Calculated properties

crystal & space group & case & functional & remark & result \\
\hline
Pt₃Al₂ & P6₃/mmc & - & hybrid DFT (HSE06) & - & calculated energy gap 0.00 eV \\
V₂Fe₃S₄ & Cm & - & DFT (r2SCAN) & doubtful: it includes the strain energy of another functional's geometry & ΔH_mix relative to V₅S₄ (I4/m) and Fe₅S₄ (I4/m) -32.00 meV atom⁻¹ \\
Au₃Zn & P6̄m2 & Cd_Zn, site fraction 1/9 & DFT-LDA & doubtful & near-Fermi-level density of states (DOS, window half-width ≈ 0.4 eV) 0.379 states/eV per atom \\
ZrGe & Cmcm & - & DFT (r2SCAN) & - & E_form -0.87 eV per atom \\
Mo₈Ru & I4/mmm & (110) surface, 13.2 Å thick film & hybrid DFT (HSE06) & doubtful & near-Fermi-level density of states (DOS, window half-width ≈ 0.2 eV) 0.718 states/eV per atom \\
ordered Ga₀.₇₅Al₀.₂₅P₀.₅As₀.₅ & Cmm2 & O_P, site fraction 1/8 & MS-PBEl & - & M_tot per cell 0.926 μB; maximum spin magnetic moment on a single atom 0.198 μB \\
Ti₂Mo₂Ru & I4/mmm & - & rMS-RPBEl & - & near-Fermi-level density of states (DOS, window half-width ≈ 0.2 eV) 0.483 states/eV per atom \\
ordered Mg₀.₄Cd₀.₆S & Imm2 & neutral V_S (next to 3 Cd and 1 Mg), 30-site supercell, all Δμ = 0 relative to the elemental phases & MACE-MPA-0 (machine-learned potential) & - & E_form 2.89 eV \\
Hf₄ZnAlN₂ & P6̄m2 & (112̄0) surface, 4.8 Å thick film & DFT (PBEsol) & - & WF 3.63 eV \\
NiAs-type ScTe & P63/mmc & Mn substituting for Sc, 1 in 18 & DFT (r2SCAN) & doubtful & M_tot per cell 3.536 μB \\
TiAg4 & Immm & - & DFT (PBEsol) & doubtful: it relaxed to a cell whose proportions differ from the given one's by over 8% & B0 126 GPa \\
WPd₂ & Immm & neutral Pd_W, 27-atom cell, Pd-rich growth conditions & DFT (PBEsol) & - & E_form -0.06 eV \\